Simulation summary

thortveitite-type In2Si2O7 / evGW0@r2SCAN (remark: doubtful: the step to a band edge, which was taken from another method's bands, may not hold here) / calculated band gap 5.65 eV
MgCdZnTe3 in P1 / TASK / calculated band gap 2.98 eV
Ti4Zn in I4/mmm, -2.4% biaxial strain in the (100) plane / vdW-DF3-opt2 / calculated band gap 0.00 eV
MoTa2NbC4 in P4/mmm / HSEsol / calculated band gap 0.00 eV
Cu3Al in I4/mmm / r2SCAN-L / calculated band gap 0.00 eV
HfSH2 in I4mm / HSE06 hybrid DFT / calculated band gap 1.18 eV
MgZnCd3Te5 in P1 / HSE06 hybrid DFT / calculated band gap 2.07 eV
Ga2SiSe in I-42d / GAM / calculated band gap 1.25 eV
Ta4Au in I4/m / vdW-DF2 / calculated band gap 0.00 eV
CdAlSbS in R3m / r2SCAN meta-GGA / calculated band gap 0.65 eV
SrSnSSe in Pmm2 / B1WC / calculated band gap 0.96 eV
Al2Co3RhNi2 in Fmmm / r2SCAN meta-GGA (remark: doubtful: the cell isn't fully relaxed) / calculated band gap 0.00 eV